First-principles data

With transition-state theory on rev-vdW-DF2//r2SCAN+rVV10, we obtain for the reaction [C5H4N]* + Ru(EtCp)2 → EtCp* + [C5H4N]Ru(EtCp)* (Ru(EtCp)2 = bis(ethylcyclopentadienyl)ruthenium) at a full inhibitor layer of pyridine (bound by pyridine → C5H4N* + ½ H2; 4.5 per nm²), less one molecule per cell, on bare TiN(100) (1.78 nm² cell, gas at 10 Pa) (remark: not checked against measurements; a structure isn't fully relaxed; from a constrained structure, not a true saddle; its electronic state is in doubt; the final products' energy is unknown; with estimated vibrations) a common logarithm of the net per-site reaction rate in s⁻¹ at 150 °C, competition from other reactions ignored of -66.8, a common logarithm of the net per-site reaction rate in s⁻¹ at 250 °C, competition from other reactions ignored of -54.2 and a common logarithm of the net per-site reaction rate in s⁻¹ at 350 °C, competition from other reactions ignored of -45.6.

With transition-state theory on r2SCAN+rVV10, we obtain for the reaction O-H* + AlMe2(OiPr) → O-AlMe(OiPr)* + CH4 (AlMe2(OiPr) = isopropoxodimethylaluminium) at a full inhibitor layer of aniline (bound by aniline + OH* → C6H6N* + H2O; 4.5 per nm²), less one molecule per cell, on amorphous Al2O3 with 7.2 OH per nm² (1.11 nm² cell, gas at 10 Pa) (remark: not checked against measurements; an unconfirmed saddle; one patch of a glass that a learned potential made; other bonds change too; the slab has a lower form; with estimated vibrations) a common logarithm of the net per-site reaction rate in s⁻¹ at 150 °C, competition from other reactions ignored of -1.1, a common logarithm of the net per-site reaction rate in s⁻¹ at 250 °C, competition from other reactions ignored of -2.2 and a common logarithm of the net per-site reaction rate in s⁻¹ at 350 °C, competition from other reactions ignored of -2.9.

With transition-state theory on rev-vdW-DF2//r2SCAN+rVV10, we obtain for the reaction Ru(tmm)(CO)3 → Ru(tmm)(CO)2* + CO (Ru(tmm)(CO)3 = tricarbonyl(trimethylenemethane)ruthenium) at a full inhibitor layer of aniline (bound by aniline + OH* → C6H6N* + H2O; 2.3 per nm²) on monoclinic ZrO<sub>2</sub>(-111), hydroxylated (4.5 bridging OH per nm²) (10 Pa gas pressure, 1.33 nm² cell) (remark: not checked against measurements; other bonds change too; with estimated vibrations) a common logarithm of the net per-site reaction rate in s⁻¹ at 150 °C, competition from other reactions ignored of -18.3, a common logarithm of the net per-site reaction rate in s⁻¹ at 250 °C, competition from other reactions ignored of -15.0 and a common logarithm of the net per-site reaction rate in s⁻¹ at 350 °C, competition from other reactions ignored of -12.7.

With transition-state theory on r2SCAN+rVV10, we obtain for the reaction N-H* + Si3H8 → N-SiH2(SiH3)* + SiH4 on a-Si<sub>3</sub>N<sub>4</sub> with 4.3 NH<sub>2</sub>/nm² and 4.3 NH/nm² (10 Pa gas pressure, 1.16 nm² cell) (remark: this method missed its lab check on sticking probabilities; its edge-sharing tetrahedra may be unusually reactive; one patch of a glass that a learned potential made; other bonds change too; the saddle may be that of another motion; the slab has a lower form) a common logarithm of the net per-site reaction rate in s⁻¹ at 150 °C, competition from other reactions ignored of -8.5, a common logarithm of the net per-site reaction rate in s⁻¹ at 250 °C, competition from other reactions ignored of -7.0, a common logarithm of the net per-site reaction rate in s⁻¹ at 350 °C, competition from other reactions ignored of -5.9 and a common logarithm of the net per-site reaction rate in s⁻¹ at 450 °C, competition from other reactions ignored of -5.1.

Calculations on the reaction HfCp(NMe2)3 → Hf(C5H5)(NMe2)2* + NMe2* (HfCp(NMe2)3 = (cyclopentadienyl)tris(dimethylamido)hafnium) at a full inhibitor layer of ethanethiol (bound by EtSH → C2H5S* + ½ H2; 6.1 per nm²) on clean W(110) (10 Pa gas pressure, 1.48 nm² cell) with transition-state theory on rev-vdW-DF2//r2SCAN+rVV10 (remark: not checked against measurements; from a constrained structure, not a true saddle; the final products' energy is unknown; with estimated vibrations) yield a common logarithm of the net per-site reaction rate in s⁻¹ at 150 °C, competition from other reactions ignored of -70.7, a common logarithm of the net per-site reaction rate in s⁻¹ at 250 °C, competition from other reactions ignored of -58.6 and a common logarithm of the net per-site reaction rate in s⁻¹ at 350 °C, competition from other reactions ignored of -50.3.

Calculations on the reaction [C6H6N]* + Ru(tmm)(CO)3 → [C6H6N]Ru(tmm)(CO)2* + CO (Ru(tmm)(CO)3 = tricarbonyl(trimethylenemethane)ruthenium) at a full inhibitor layer of aniline (bound by aniline → C6H6N* + H*; 4.5 per nm²) on bare C54-TiSi<sub>2</sub>(001) slab (10 Pa gas pressure, 1.57 nm² cell) with transition-state theory on rev-vdW-DF2//r2SCAN+rVV10 (remark: not checked against measurements; from a constrained structure, not a true saddle; the final products' energy is unknown; the slab has a lower form; with estimated vibrations) yield a common logarithm of the net per-site reaction rate in s⁻¹ at 150 °C, competition from other reactions ignored of -76.3, a common logarithm of the net per-site reaction rate in s⁻¹ at 250 °C, competition from other reactions ignored of -62.1 and a common logarithm of the net per-site reaction rate in s⁻¹ at 350 °C, competition from other reactions ignored of -52.5.

Calculations on the reaction Hf(MeCp)2Me(OMe) → Hf(MeCp)2(OMe)* + Me* (Hf(MeCp)2Me(OMe) = methoxo(methyl)bis(methylcyclopentadienyl)hafnium) on amorphous TiO<sub>2</sub> surface with an OH density of 4.1 nm⁻² (10 Pa gas pressure, 1.46 nm² cell) with transition-state theory on optB88-vdW//r2SCAN+rVV10 (remark: r2SCAN+rVV10 missed its lab check on sticking probabilities; a lower path may exist; one patch of a glass that a learned potential made; the product can fall back, so it assumes a further step that takes 1 s; the saddle covers only part of the step; with estimated vibrations) yield a common logarithm of the net per-site reaction rate in s⁻¹ at 150 °C, competition from other reactions ignored of 0.0, a common logarithm of the net per-site reaction rate in s⁻¹ at 250 °C, competition from other reactions ignored of -3.0, a common logarithm of the net per-site reaction rate in s⁻¹ at 350 °C, competition from other reactions ignored of -5.4 and a common logarithm of the net per-site reaction rate in s⁻¹ at 450 °C, competition from other reactions ignored of -7.1.

With transition-state theory on optB88-vdW//r2SCAN+rVV10, we obtain for the reaction O-[C4H12NSi]* + MoOF4 → O-MoOF3* + [C4H12NSi]F at a full inhibitor layer of bis(dimethylamino)dimethylsilane (bound by SiMe2(NMe2)2 + H* → SiC4H12N* + C2H7N; 2.1 per nm²), less one molecule per cell, on amorphous SiO2 with 4.1 OH per nm² (1.45 nm² cell, gas at 10 Pa) (remark: not checked against measurements; an unconfirmed saddle; one patch of a glass that a learned potential made; the reference layer relaxed to a lower form; the slab has a lower form; with estimated vibrations) a common logarithm of the net per-site reaction rate in s⁻¹ at 250 °C, competition from other reactions ignored of -4.9, a common logarithm of the net per-site reaction rate in s⁻¹ at 400 °C, competition from other reactions ignored of -4.0 and a common logarithm of the net per-site reaction rate in s⁻¹ at 550 °C, competition from other reactions ignored of -3.3.

With transition-state theory on r2SCAN+rVV10, we obtain for the reaction [C6H3N3]H* + RuO4 → [C6H3N3]ORuO2(OH)* at a full inhibitor layer of benzotriazole (bound by benzotriazole → C6H4N3* + ½ H2; 4.7 per nm²) on clean Cu(111) (10 Pa gas pressure, 1.48 nm² cell) (remark: not checked against measurements; from a constrained structure, not a true saddle; the adsorbed precursor is ionized, so this holds only at about one per cell; with estimated vibrations) a common logarithm of the net per-site reaction rate in s⁻¹ at 150 °C, competition from other reactions ignored of -0.3, a common logarithm of the net per-site reaction rate in s⁻¹ at 250 °C, competition from other reactions ignored of -0.1 and a common logarithm of the net per-site reaction rate in s⁻¹ at 350 °C, competition from other reactions ignored of 0.1.

With transition-state theory on rev-vdW-DF2//r2SCAN+rVV10, we obtain for the reaction EtI → I* + C2H5* (EtI = iodoethane) on clean Mo(110) (10 Pa gas pressure, 1.12 nm² cell) (remark: this method missed its lab check on sticking probabilities; a lower path may exist; with estimated vibrations) a common logarithm of the net per-site reaction rate in s⁻¹ at 150 °C, competition from other reactions ignored of 4.3, a common logarithm of the net per-site reaction rate in s⁻¹ at 250 °C, competition from other reactions ignored of 4.3, a common logarithm of the net per-site reaction rate in s⁻¹ at 350 °C, competition from other reactions ignored of 4.2 and a common logarithm of the net per-site reaction rate in s⁻¹ at 450 °C, competition from other reactions ignored of 4.2.

Calculations on the reaction O-H* + Hf(NMe2)4 → O-Hf(NMe2)3* + HNMe2 (Hf(NMe2)4 = tetrakis(dimethylamido)hafnium) at a full inhibitor layer of ethanol (bound by EtOH + OH* → C2H5O* + H2O; 5.6 per nm²), less one molecule per cell, on Cu native-oxide surrogate, Cu<sub>2</sub>O(100) with 5.6 bridging OH per square nanometer (10 Pa gas pressure, 1.43 nm² cell) with transition-state theory on r2SCAN+rVV10 (remark: not checked against measurements; with estimated vibrations) yield a common logarithm of the net per-site reaction rate in s⁻¹ at 150 °C, competition from other reactions ignored of -10.4, a common logarithm of the net per-site reaction rate in s⁻¹ at 250 °C, competition from other reactions ignored of -9.7 and a common logarithm of the net per-site reaction rate in s⁻¹ at 350 °C, competition from other reactions ignored of -9.1.

Calculations on the reaction Hf(NEtMe)4 → C12H31HfN4* + H* (by C-H scission; Hf(NEtMe)4 = tetrakis(ethylmethylamido)hafnium) at a full inhibitor layer of bis(dimethylamino)dimethylsilane (bound by SiMe2(NMe2)2 → SiC6H17N2* + ½ H2; 1.9 per nm²) on clean Ru(0001) (10 Pa gas pressure, 1.57 nm² cell) with transition-state theory on rev-vdW-DF2//r2SCAN+rVV10 (remark: not checked against measurements; assumes that the H is carried off; the inhibitors move aside, over an unknown barrier; with estimated vibrations) yield a common logarithm of the net per-site reaction rate in s⁻¹ at 150 °C, competition from other reactions ignored of -13.3, a common logarithm of the net per-site reaction rate in s⁻¹ at 250 °C, competition from other reactions ignored of -12.1 and a common logarithm of the net per-site reaction rate in s⁻¹ at 350 °C, competition from other reactions ignored of -11.2.

With transition-state theory on ωB97M-V//r2SCAN+rVV10, we obtain for the reaction O-H* + HfCp2Cl2 → O-Hf(C5H5)Cl2* + CpH (HfCp2Cl2 = dichlorobis(cyclopentadienyl)hafnium) at a full inhibitor layer of acetylacetone (enol) (bound by Hacac + OH* → C5H7O2* + H2O; 3.3 per nm²), less one molecule per cell, on amorphous HfO<sub>2</sub> surface with an OH density of 6.7 nm⁻² (10 Pa gas pressure, 1.19 nm² cell) (remark: not checked against measurements; from a constrained structure, not a true saddle; one patch of a glass that a learned potential made; with estimated vibrations) a common logarithm of the net per-site reaction rate in s⁻¹ at 150 °C, competition from other reactions ignored of -26.7, a common logarithm of the net per-site reaction rate in s⁻¹ at 250 °C, competition from other reactions ignored of -22.0 and a common logarithm of the net per-site reaction rate in s⁻¹ at 350 °C, competition from other reactions ignored of -18.8.

With transition-state theory on HSE06-D3(BJ)//r2SCAN+rVV10, we obtain for the reaction O-H* + MoO2Cl2 → O-MoO2Cl* + HCl at a full inhibitor layer of bis(dimethylamino)dimethylsilane (bound by SiMe2(NMe2)2 + H* → SiC4H12N* + C2H7N; 3.1 per nm²), less one molecule per cell, on amorphous Ta<sub>2</sub>O<sub>5</sub> surface with an OH density of 4.7 nm⁻² (10 Pa gas pressure, 1.27 nm² cell) (remark: not checked against measurements; one patch of a glass that a learned potential made; the slab has a lower form; with estimated vibrations) a common logarithm of the net per-site reaction rate in s⁻¹ at 250 °C, competition from other reactions ignored of 1.8, a common logarithm of the net per-site reaction rate in s⁻¹ at 400 °C, competition from other reactions ignored of 1.2 and a common logarithm of the net per-site reaction rate in s⁻¹ at 550 °C, competition from other reactions ignored of 0.9.

Calculations on the reaction O-H* + Ru(EtCp)2 → O-Ru(EtCp)* + EtCpH (Ru(EtCp)2 = bis(ethylcyclopentadienyl)ruthenium) at a full inhibitor layer of acetic acid (bound by AcOH + OH* → C2H3O2* + H2O; 5.7 per nm²), less one molecule per cell, on w-CoO(0001) with a bridging OH density of 5.7 × 10¹⁴ cm⁻² (Co native oxide model) (10 Pa gas pressure, 1.40 nm² cell) with transition-state theory on r2SCAN+rVV10 (remark: not checked against measurements; from a constrained structure, not a true saddle; with estimated vibrations) yield a common logarithm of the net per-site reaction rate in s⁻¹ at 150 °C, competition from other reactions ignored of -32.7, a common logarithm of the net per-site reaction rate in s⁻¹ at 250 °C, competition from other reactions ignored of -26.7 and a common logarithm of the net per-site reaction rate in s⁻¹ at 350 °C, competition from other reactions ignored of -22.5.

With transition-state theory on optB88-vdW//r2SCAN+rVV10, we obtain for the reaction O-H* + B2H6 → O-BH2* + BH3* + H2 (with further changes of bonds) on amorphous Si2N2O with 1.7 NH2, 3.4 OH and 3.4 NH per nm² (1.18 nm² cell, gas at 10 Pa) (remark: r2SCAN+rVV10 missed its lab check on sticking probabilities; a lower path may exist; its edge-sharing tetrahedra may be unusually reactive; one patch of a glass that a learned potential made; other bonds change too; the slab has a lower form) a common logarithm of the net per-site reaction rate in s⁻¹ at 150 °C, competition from other reactions ignored of -4.2, a common logarithm of the net per-site reaction rate in s⁻¹ at 250 °C, competition from other reactions ignored of -3.2, a common logarithm of the net per-site reaction rate in s⁻¹ at 350 °C, competition from other reactions ignored of -2.5 and a common logarithm of the net per-site reaction rate in s⁻¹ at 450 °C, competition from other reactions ignored of -2.0.